Simulation summary

Within PBEsol, Si: the Si(001) surface with 2 Br and 2 Si added, structure 284c95 is found to have an energy change from the start of -1.63 eV.